{"formula": "ZnNiY2", "sg": "Fm-3m, No. 225", "xc": "HSE", "calculated VBM–CBM gap [eV]": 0.0}
{"formula": "gallium selenide", "sg": "C2/m, No. 12", "xc": "B1WC", "calculated VBM–CBM gap [eV]": 1.5, "lab value": "GaSe (layered): band gap 2.05 eV"}
{"formula": "HgAgNaGeSSe3", "sg": "P1, No. 1", "case": "+1% biaxial strain in the (010) plane", "xc": "LDA", "remark": "doubtful: the gap is so narrow that the bands may be crossed or inverted", "calculated VBM–CBM gap [eV]": 0.1}
{"formula": "weberite-type TaLa3O7", "case": "-2% uniaxial strain along [010]", "xc": "SCAN+rVV10", "calculated VBM–CBM gap [eV]": 3.9, "lab value": "unstrained TaLa3O7 (orthorhombic weberite, Cmcm): band gap 4.6 eV"}
{"formula": "ilmenite-type zinc metasilicate", "case": "-2.25% uniaxial strain along [1-100]", "xc": "MS1", "calculated VBM–CBM gap [eV]": 4.3}
{"formula": "Y5ScSe3S3", "sg": "Cm", "xc": "HSE", "calculated VBM–CBM gap [eV]": 0.0}
{"formula": "anatase HfO2", "sg": "I41/amd", "xc": "HSE", "calculated VBM–CBM gap [eV]": 6.1, "lab value": "HfO2 (amorphous): band gap 5.7 eV (electron energy loss spectroscopy)"}
{"formula": "HfSeTe", "sg": "P3m1, No. 156", "case": "+1.2% uniaxial strain along [11-20]", "xc": "optB88-vdW", "calculated VBM–CBM gap [eV]": 0.0}